We ran DFT-HSE06 on Ag2Zn2TeO6(010) (C2/m) (t_film = 13.8 Å) and found that its surface energy is 0.53 J/m².

We ran DFT-HSE06 on the (010) surface of TaCo (Cmcm) (4.1 Å film) (remark: doubtful: it includes the strain energy of another functional's geometry) and found that its surface energy is 3.10 J/m².

When the (110) surface of Ti4Ta4W3 (C2/m) (8.9 Å film) is calculated with DFT-r2SCAN, the surface energy is 2.70 J/m².

When Mg2NbIr(110) (F-43m) (t_film = 18.0 Å) is calculated with N12 (remark: doubtful: it includes the strain energy of another functional's geometry), the surface energy is 2.04 J/m².

We ran SevenNet-l3i5 (machine-learned potential) on the (110) surface of Y5IrZn4 (P4/mmm) (4.9 Å film) and found that its surface energy is 0.68 J/m².

When Ga3NPAs(100) (Imm2) (t_film = 5.5 Å) is calculated with PET-OMAD-S+D3(BJ) (machine-learned potential), the surface energy is 1.15 J/m².

When SrCa2Au3(110) (P4/mmm) (t_film = 7.7 Å) is calculated with DFT-PBEsol, the surface energy is 0.69 J/m².

When Ni2GaP(010) (P21/c) (t_film = 8.4 Å) is calculated with r2SCAN+rVV10, the surface energy is 1.67 J/m².

We ran DFT-HSE06 on the (010) surface of CuCdAlTe3 (Cm) (6.5 Å film) and found that its surface energy is 0.31 J/m².

We ran DFT-HSE06 on the (001) surface of Zr2In (C2/m) (6.9 Å film) (remark: doubtful: it includes the strain energy of another functional's geometry) and found that its surface energy is 1.50 J/m².

We ran DFT (LDA) on the (100) surface of CuInSn (P4/nmm) (6.7 Å film) (remark: doubtful: it includes the strain energy of another functional's geometry) and found that its surface energy is 0.81 J/m².

We ran DFT-HSE06 on Rh4Cu(110) (I4/m) (t_film = 12.6 Å) (remark: doubtful: it includes the strain energy of another functional's geometry) and found that its surface energy is 2.58 J/m².

We ran r2SCAN+SOC on the (110) surface of La3Pd (Cmcm) (3.7 Å film) and found that its surface energy is 0.90 J/m².

When Rh5Pt2(100) (I4/mmm) (t_film = 6.7 Å) is calculated with BEEF-vdW (remark: doubtful: it includes the strain energy of another functional's geometry), the surface energy is 2.19 J/m².

We ran DFT-HSE06 on La3Co2Ge4(010) (C2/m) (t_film = 8.3 Å) (remark: doubtful: it includes the strain energy of another functional's geometry) and found that its surface energy is 1.34 J/m².

When CaLaPd2As2(11-20) (P-3m1) (t_film = 8.6 Å) is calculated with DFT-PBEsol, the surface energy is 1.28 J/m².

We ran DFT-PBEsol on Sr2AuN(11-20) (R-3m) (t_film = 3.8 Å) and found that its surface energy is 0.55 J/m².

When Cd2HgS3(010) (Cmc21) (t_film = 10.8 Å) is calculated with Stillinger-Weber (force field), the surface energy is 0.72 J/m².

We ran DFT-HSE06 on Ti2MoC3(001) (Pnma) (t_film = 4.6 Å) (remark: doubtful: it includes the strain energy of another functional's geometry) and found that its surface energy is 3.74 J/m².

We ran r2SCAN+rVV10 on ordered Sc0.4In0.4Ga0.2N(010) (Immm) (t_film = 6.8 Å) and found that its surface energy is 1.28 J/m².

When the (100) surface of AgCuF3 (Pnma) (5.5 Å film) is calculated with DFT-PBEsol, the surface energy is 0.25 J/m².

When HgZn2S3(010) (Cmc21) (t_film = 10.2 Å) is calculated with HSE12 (remark: doubtful: it includes the strain energy of another functional's geometry), the surface energy is 0.41 J/m².

We ran r2SCAN+SOC on Ca2PtAs2(110) (C2/m) (t_film = 7.9 Å) (remark: doubtful: it includes the strain energy of another functional's geometry) and found that its surface energy is 0.99 J/m².

We ran DFT-HSE06 on Y2NiIn(110) (P4/mmm) (t_film = 9.6 Å) (remark: doubtful: it includes the strain energy of another functional's geometry) and found that its surface energy is 0.96 J/m².